{"compound": "Ca2MgRu2", "space_group": "#71", "method": "r²SCAN", "heat of formation [eV atom⁻¹]": 0.02}
{"compound": "Fe3GaN", "space_group": "#221", "method": "GGA-PBEsol", "atomic volume [A^3/atom]": 10.0}
{"compound": "TaHfV2N4", "space_group": "Pmm2", "system": "on the lattice of TaNbV2N4", "method": "HSE12s", "calculated bandgap energy [eV]": 0.00}
{"compound": "TiNiZnIn", "space_group": "#216", "method": "MACE-MPA-0 (machine-learned potential)", "isotropic shear modulus μ (Hill approximation) [GPa]": 44.03, "isotropic Young's modulus in the Voigt–Reuss–Hill (VRH) scheme [GPa]": 117.7, "elastic modulus C11 [GPa]": 145.0, "elastic modulus C12 [GPa]": 108.0, "elastic modulus C44 [GPa]": 77.64, "Poisson's ratio νH in the Hill approximation": 0.337}
{"compound": "hexagonal diamond Si", "system": "(10-10)-plane biaxial strain: -1.5%", "method": "B3LYP", "calculated bandgap energy [eV]": 1.40, "expt.": "unstrained Si (4H, P63/mmc): optical gap = 1.2 eV (single crystal)"}
{"compound": "Mg2ZnO3", "space_group": "#129", "system": "uniaxially strained by +3% along [100]", "method": "GLLB-SC", "calculated bandgap energy [eV]": 4.34}
{"compound": "BaMg2P2O8", "space_group": "#148", "method": "evGW@r²SCAN", "calculated bandgap energy [eV]": 9.20}
{"compound": "CaPd2AgZn2", "space_group": "#164", "method": "r²SCAN", "density of states within about 0.2 eV of the Fermi energy [states/eV per atom]": 0.371}
{"compound": "PbLaS2F", "space_group": "#129", "method": "HISS+SOC", "calculated minimum direct energy gap [eV]": 1.567, "hole conductivity effective mass (directional harmonic mean) [m0]": 0.921}
{"compound": "NiCu2", "space_group": "P-3m1", "method": "r²SCAN", "density of states within about 0.2 eV of the Fermi energy [states/eV per atom]": 0.573, "average Fermi velocity [10⁵ m/s]": 4.928, "direction-averaged Drude plasma frequency [eV]": 6.134, "in-plane Drude plasma frequency [eV]": 6.279, "intraband plasma frequency ωp (E ∥ c) [eV]": 5.833, "orientation-averaged ρλ product [10⁻¹⁶ Ω m²]": 7.173}
{"compound": "HfPt2In", "space_group": "#123", "method": "r²SCAN", "basal-plane resistivity scaling figure of merit (ρ0λ) [10⁻¹⁶ Ω m²]": 12.96, "out-of-plane (c-axis) ρλ product [10⁻¹⁶ Ω m²]": 13.20}
{"compound": "Pb3Sn2S4Se", "space_group": "#160", "system": "(0001)-plane biaxial strain: -1.6%", "method": "r²SCAN", "strain energy per atom [meV atom⁻¹]": 4.178, "half-trace of the in-plane stress tensor (compression negative) [GPa]": -1.452}
{"compound": "K3BiSe4", "space_group": "#65", "method": "rev-vdW-DF2", "remark": "doubtful: it includes the strain energy of another functional's geometry", "heat of formation [eV atom⁻¹]": -0.70}
{"compound": "LaPt", "space_group": "#194", "method": "r²SCAN", "phonon-limited in-plane resistivity ρab at 300 K [uOhm cm]": 25.34, "phonon contribution to the c-axis resistivity at 300 K [uOhm cm]": 12.81, "electron-phonon coupling constant λ": 0.333, "electron mean free path λ (300 K) [nm]": 8.589}
{"compound": "Sr2FeAgO6", "space_group": "#148", "method": "WC", "heat of formation [eV atom⁻¹]": -1.73}
{"compound": "CaRuRhP2", "space_group": "#119", "method": "HSE06", "density of states within about 0.2 eV of the Fermi energy [states/eV per atom]": 0.245, "isotropic shear modulus μ (Hill approximation) [GPa]": 101.1, "isotropic Young's modulus in the Voigt–Reuss–Hill (VRH) scheme [GPa]": 246.5, "elastic modulus C11 [GPa]": 312.5, "elastic modulus C12 [GPa]": 120.2, "elastic modulus C13 [GPa]": 78.30}
{"compound": "CoPdCu2N", "space_group": "#123", "system": "-4.5% biaxial strain in (001), no Poisson relaxation", "method": "r²SCAN", "remark": "doubtful: the cells may be in different spin or electronic states, so their differences needn't come from the stated change", "strain energy per atom [meV atom⁻¹]": 57.18}
{"compound": "Ag2Au", "space_group": "#63", "method": "r²SCAN-L", "atomic volume [A^3/atom]": 17.9}
{"compound": "Ta2MoIr", "space_group": "#123", "method": "r²SCAN", "remark": "doubtful: differences from other cells or methods may come from unequal k-meshes, smearings or other settings", "wavenumber of the lowest-lying optical phonon at the Brillouin zone centre (negative if imaginary) [cm^-1]": 106.9}
{"compound": "SrBeSbH", "space_group": "#156", "method": "TASK", "calculated bandgap energy [eV]": 2.24}
{"compound": "ordered Mg0.5Zn0.5O", "space_group": "#141", "system": "-2.25% biaxial strain in (001), no Poisson relaxation", "method": "r²SCAN", "strain energy per atom [meV atom⁻¹]": 13.80, "half-trace of the in-plane stress tensor (compression negative) [GPa]": -10.87}
{"compound": "GeS2", "space_group": "Fdd2", "method": "PBEsol+D3", "calculated minimum direct energy gap [eV]": 2.441}
{"compound": "ordered Sc0.5In0.5N", "space_group": "#59", "method": "r²SCAN", "remark": "doubtful", "hole conductivity effective mass (directional harmonic mean) [m0]": 0.595}
{"compound": "antiperovskite Mg3NBi", "system": "external pressure of 10 GPa", "method": "PET-OMat-S+D3(BJ) (machine-learned potential)", "isotropic average of the lattice thermal conductivity tensor at 300 K [W m⁻¹ K⁻¹]": 10.63, "isotopically pure lattice thermal conductivity κ_pure at 300 K, averaged over x, y and z [W m⁻¹ K⁻¹]": 11.04}
{"compound": "Ag2HgPbSe2Te2", "space_group": "Fmm2", "method": "vdW-DF3-opt1", "heat of formation [eV atom⁻¹]": -0.04}
{"compound": "Rh2IrCu3", "space_group": "#38", "method": "r²SCAN+SOC", "density of states within about 0.4 eV of the Fermi energy [states/eV per atom]": 1.034}
{"compound": "MgScAu2Si2", "space_group": "#187", "method": "SCAN", "remark": "doubtful: it includes the strain energy of another functional's geometry", "heat of formation [eV atom⁻¹]": -0.74}
{"compound": "Mn2As", "space_group": "#129", "method": "r²SCAN", "remark": "doubtful; without LO-TO splitting", "highest phonon wavenumber at q = 0 (without LO–TO splitting) [cm^-1]": 266}
{"compound": "TaGeP", "space_group": "#129", "method": "WC", "density of states within about 0.2 eV of the Fermi energy [states/eV per atom]": 0.247}
{"compound": "V2CrMo2", "space_group": "I4mm", "method": "WC", "density of states within about 0.4 eV of the Fermi energy [states/eV per atom]": 0.704}
{"compound": "ordered Cd0.5Hg0.25Mg0.25S", "space_group": "#25", "method": "r²SCAN", "heat of formation [eV atom⁻¹]": -0.88}
{"compound": "Zr2Au3In2", "space_group": "#166", "method": "LDA", "density of states within about 0.2 eV of the Fermi energy [states/eV per atom]": 0.649}